DFT results

* bare (0001) face of ruthenium, reaction [C2H5O]* + HfCl4 → Cl* + [C2H5O]HfCl3* at a full inhibitor layer of ethanol (bound by EtOH → C2H5O* + ½ H2; 5.7 per nm²), less one molecule per cell,, 1.57 nm² cell: optB88-vdW//r2SCAN+rVV10 (remark: not checked against measurements) reaction energy from the separated reactants to the adsorbed products -2.69 eV
* the reaction MoHOF3* → MoOF3* + H* on Mo(110): RPBE//rev-vdW-DF2 (remark: this method puts whole depositions too far uphill) surface reaction energy ΔE, each adsorbate in its own cell -0.89 eV